DFT (PBEsol) predicts that CdZn3S3Te in P3m1 has a lowest optical phonon frequency at Γ (imaginary shown as negative) of 24.45 cm⁻¹.